## BaCaAg2TeSF2 (Imm2)
mBEEF results
remark: doubtful: it includes the strain energy of another functional's geometry
energy of mixing from BaCaAg2Te2F2 and BaCaAg2S2F2 in the P4mm structure: 19.45 meV/atom